{"compound": "KAl2SbO6", "space_group": "C2/m, no. 12", "method": "r2SCAN+rVV10", "net spin moment [μB per atom]": 0.00}
{"compound": "MgIn2SiN4", "space_group": "I-4, no. 82", "method": "r²SCAN", "net spin moment [μB per atom]": 0.00}
{"compound": "Zr10MoBi5", "space_group": "I422, no. 97", "method": "r²SCAN", "net spin moment [μB per atom]": 0.00}
{"compound": "Nb2Cu2B", "space_group": "Cm, no. 8", "method": "r²SCAN", "net spin moment [μB per atom]": 0.00}
{"compound": "BiSbS", "space_group": "C2/m", "method": "r2SCAN+rVV10", "net spin moment [μB per atom]": 0.00}
{"compound": "Ag4PaSb3O12", "space_group": "R3m", "method": "r²SCAN", "net spin moment [μB per atom]": 0.00}
{"compound": "Zn4MoN4", "space_group": "P2_1, no. 4", "method": "r²SCAN", "net spin moment [μB per atom]": 0.00}
{"compound": "Bi2Se3", "space_group": "C2/m", "method": "r2SCAN+D4", "net spin moment [μB per atom]": 0.00}